Computed values

LiZnGe (P-6m2) was studied in phonons alone in r2SCAN, at 300 K, where its electron λ_mfp (300 K, r2SCAN) equals 14.5 nm.
Be4GeTe5 (P3m1) (temperature: 300) was studied in r2SCAN+rVV10, where its κL along the highest-κ direction at 300 K (r2SCAN, BTE) equals 17.73 W/(m K), its average LTC at 300 K excluding isotope scattering, from r2SCAN Boltzmann transport calculations equals 15.43 W/(m K), its four-phonon scattering rate of heat-carrying phonons normalized to their total rate at 300 K (Boltzmann equation, r2SCAN functional) equals 11.7 %, its thermal-conductivity-weighted median phonon mean free path at 300 K from r2SCAN BTE calculations equals 52.7 nm, its lattice thermal conductivity along the a axis at 300 K from the Boltzmann transport equation with r2SCAN equals 17.73 W/(m K) and its component of the lattice thermal conductivity tensor along b at 300 K (DFT-r2SCAN, BTE) equals 17.73 W/(m K).